DFT results

r²SCAN run on TaCo2Al3 (P4/mmm) finished: unit-cell edge length a = 2.832 angstrom, lattice parameter c = 9.699 angstrom, ρ = 8.109 g cm⁻³, average distance from each atom to its closest neighbor = 2.509 angstrom
LDA run on MoNi2Cu (P4/mmm) finished: average DOS within approximately ±0.2 eV of the Fermi level = 0.735 states/eV per atom, average band velocity magnitude at E_F = 3.688 10⁵ m/s
SevenNet-l3i5 (machine-learned potential) run on Lu6O3N2 (#12) finished: V/N = 14.2 Å³ per atom
PBEsol run on Mn4CoGe (Cmmm) (remark: doubtful) finished: ρ = 8.724 g cm⁻³, average distance from each atom to its closest neighbor = 2.461 angstrom, unit-cell edge length a = 3.477 angstrom, unit cell dimension b = 10.89 angstrom, lattice parameter c = 3.532 angstrom, average distance from the Co site to its 12 nearest neighbors = 2.527 angstrom